{"formula": "BiSeBr (bismuth selenobromide)", "sg": "P6₃mc", "case": "nanosheet, number of layers: 3", "measured": "bulk BiSeBr (Pnma): optical gap = 1.54 eV (light polarised E perpendicular to c)", "xc": "HSE12", "calculated E_gap [eV]": 1.74}